Simulation summary

RhIn (B2) under conditions of indium richness 0.7 by PBE surface energies in the Wulff construction → {100} facet fraction 0.000 %, percentage of dominant facets 33.7 %
TiOs (B2) at Os richness 1 by our DFT code (PBE, five facets) → {100} facet fraction 8.33 %, average work function 4.03 eV
Al3Sc (L12) at Sc richness 0.5 by our DFT code (PBE, five facets) → {100} facet fraction 25.8 %, percentage of dominant facets 50.0 %, average work function 4.06 eV, avg. surface stress 1.28 N/m
RhAl (B2) at Al richness 0.88 by our DFT code (PBE, five facets) → {100} facet fraction 0.000 %, spread in work function 186 meV, avg. surface stress 1.45 N/m
TiRe (B2) under conditions of rhenium richness 0 by our DFT code (PBE, five facets) → {100} facet fraction 94.4 %, percentage of dominant facets 94.4 %, spread in work function 46 meV, avg. surface stress 0.463 N/m
Ti3Al in the L1_2 structure at aluminum richness 0 by VASP (PBEsol) → {100} facet fraction 45.2 %, spread in work function 397 meV, avg. surface stress 1.53 N/m
AuGa2 (C1) under conditions of gallium richness 0.8 by VASP (PBEsol) → {100} facet fraction 0.388 %, percentage of dominant facets 63.5 %, spread in work function 72 meV, avg. surface stress 1.41 N/m
NiSi2 (C1) under conditions of silicon richness 0.8 by VASP (PBEsol) → {100} facet fraction 11.0 %, percentage of dominant facets 62.5 %, spread in work function 145 meV, avg. surface stress 2.15 N/m
Pd3Y in the L1_2 structure at yttrium richness 0.36 by PBE surface energies in the Wulff construction → {100} facet fraction 22.2 %
Cu3Au in the L1_2 structure at gold richness 1 by VASP (PBEsol) → {100} facet fraction 41.6 %, percentage of dominant facets 41.6 %, spread in work function 37 meV, avg. surface stress -0.916 N/m
ScRh (B2) under conditions of rhodium richness 1 by PBE surface energies in the Wulff construction → {100} facet fraction 3.08 %, percentage of dominant facets 50.4 %
AgPd (B2) at Pd richness 0 by our DFT code (PBE, five facets) → {100} facet fraction 9.52 %, percentage of dominant facets 59.4 %, spread in work function 58 meV, avg. surface stress 0.252 N/m
AgZn (B2) under conditions of zinc richness 0.7 by our DFT code (PBE, five facets) → {100} facet fraction 6.22 %, percentage of dominant facets 68.0 %, spread in work function 134 meV, avg. surface stress 1.57 N/m
TiN (B1) at N richness 0.98 by PBE surface energies in the Wulff construction → {100} facet fraction 19.5 %
ZrN (B1) under conditions of nitrogen richness 0.33 by PBE surface energies in the Wulff construction → {100} facet fraction 99.0 %